{"formula": "HfNiSi2", "sg": "Pmn21", "case": "+2.25% biaxial strain in the (001) plane, other dimensions held", "xc": "DFT-PBEsol", "mean nearest-neighbor separation [Å]": 2.474, "shortest Ni–X distance (X in the first shell) [Å]": 2.395, "longest Ni bond length in the first coordination shell [Å]": 2.590}
{"formula": "intermetallic MoCoZn2", "sg": "P4/mmm, No. 123", "case": "sheared by +6.75% between the [001] and [110] axes", "xc": "DFT-PBE", "mean nearest-neighbor separation [Å]": 2.541, "shortest Mo–X distance (X in the first shell) [Å]": 2.616, "longest Mo bond length in the first coordination shell [Å]": 2.922}
{"formula": "lanthanum yttrium aluminum oxide (LaYAl2O6)", "sg": "R32, No. 155", "case": "sheared by +3.6% between the [1-100] and [0001] axes", "xc": "DFT-PBE", "mean nearest-neighbor separation [Å]": 1.999, "shortest La–X distance (X in the first shell) [Å]": 2.408, "longest La bond length in the first coordination shell [Å]": 2.486}
{"formula": "HfSiTe", "case": "nanosheet, in-plane εxx = εyy = +0.5%", "xc": "DFT (r2SCAN)", "mean nearest-neighbor separation [Å]": 2.770, "vertical distance between the top and bottom atoms [Å]": 6.945, "shortest Hf–X distance (X in the first shell) [Å]": 2.780, "longest Hf bond length in the first coordination shell [Å]": 2.938}